outward migration of F at the tetragonal MoSi2(110) surface with mixed Mo/Si termination (the most weakly bound atom of an adsorbed layer of 9.3 F atoms/nm² (5 per cell), with the others left on the surface, from its most stable site 2.15 to 4.3 Å deep to that on the surface) was studied in BEEF-vdW on rescaled rev-vdW-DF2 geometries (remark: not checked against measurements; metastable, as a structure with a displaced host atom lies lower; a lower route may have been missed; the saddle leads to a state with another adatom moved; not the effective barrier, as the route passes a lower minimum that would trap the atom), where its energy of the saddle point relative to the starting site, without zero-point energy equals -0.01 eV.
Within BEEF-vdW on rescaled rev-vdW-DF2 geometries, inward migration of F at the ScSi(010) surface with Sc termination (axes c < a < b, 1.7 F atoms/nm², from its most stable site up to 2.15 Å deep to that 2.15 to 4.3 Å deep) (remark: not checked against measurements; run without spin, though it may be magnetic; metastable, as a structure with a displaced host atom lies lower; not the effective barrier, as the route passes a lower minimum that would trap the atom) is found to have an energy of the saddle point relative to the starting site, without zero-point energy of -0.01 eV.
outward transport of oxygen atoms at the NiAl (100) facet terminated by aluminum (10.6 oxygen adatoms per square nanometer (7 per cell), all left on the surface but the most weakly bound, which reaches its best buried site no deeper than 2.15 Å from its best site 2.15 to 4.3 Å down) was studied in rev-vdW-DF2 (remark: not checked against measurements; the layer reconstructs the surface, and other reconstructions may be lower; a whole plane shifted sideways, so it may depend on the slab's size; metastable, as a structure with another adatom moved lies lower; the saddle leads to a state with a displaced host atom; not the effective barrier, as the route passes a lower minimum that would trap the atom), where its energy of the saddle point relative to the starting site, without zero-point energy equals 0.02 eV.
Within RPBE on rescaled rev-vdW-DF2 geometries, near-surface N diffusion into the Si-terminated C54-TiSi2(111) slab (axes a < b < c, 1.5 N atoms/nm², from its most stable site up to 2.15 Å deep to that 2.15 to 4.3 Å deep) (remark: not checked against measurements; the clean surface is partly reconstructed; not the effective barrier, as the route passes a lower minimum that would trap the atom) is found to have an energy of the saddle point relative to the starting site, without zero-point energy of 1.34 eV.
Within RPBE on rescaled rev-vdW-DF2 geometries, outward transport of chlorine atoms at the TaSi2 (10-12) facet terminated by silicon (Cl areal density 1.0 nm⁻², from the energetically preferred site 2.15–4.3 Å below the surface to that in the top 2.15 Å) (remark: not checked against measurements; metastable, as a structure with a displaced host atom lies over 1 eV lower; the saddle leads to a state with a displaced host atom; not the effective barrier, as the route passes a lower minimum that would trap the atom) is found to have an energy of the saddle point relative to the starting site, without zero-point energy of 0.01 eV.
inward H diffusion at stepped Ru(10-15) (hydrogen at 1.0 atoms per nm², moving from its lowest energy minimum at depths up to 2.15 Å to its lowest at depths of 2.15 to 4.3 Å) was studied in BEEF-vdW on rescaled rev-vdW-DF2 geometries (remark: not checked against measurements; not the effective barrier, as the route passes a lower minimum that would trap the atom), where its energy of the saddle point relative to the starting site, without zero-point energy equals 0.53 eV.
inward diffusion of S at the Si-terminated CoSi2(111) surface (2.0 S atoms/nm², from its most stable site up to 2.58 Å deep to that 2.58 to 5.16 Å deep) was studied in RPBE on rescaled rev-vdW-DF2 geometries (remark: not checked against measurements; the thin clean slab is slightly more stable with its upper planes slid; metastable, as a structure with a displaced host atom lies over 1 eV lower; the saddle leads to a state with a displaced host atom; not the effective barrier, as the route passes a lower minimum that would trap the atom), where its energy of the saddle point relative to the starting site, without zero-point energy equals 0.01 eV.
Within RPBE on rescaled rev-vdW-DF2 geometries, inward migration of F at the mixed Ru/Si-terminated (110) surface of CsCl-type RuSi (F overlayer of areal density 9.6 nm⁻² (7 atoms per cell), most weakly held atom penetrating from its optimal site no more than 2.15 Å beneath the surface to its optimal site 2.15 to 4.3 Å beneath it, remainder left adsorbed) (remark: not checked against measurements; a host atom moved far off its site; metastable, as a structure with a displaced host atom lies over 1 eV lower; the saddle leads to a state with a displaced host atom; not the effective barrier, as the route passes a lower minimum that would trap the atom) is found to have an energy of the saddle point relative to the starting site, without zero-point energy of 0.16 eV.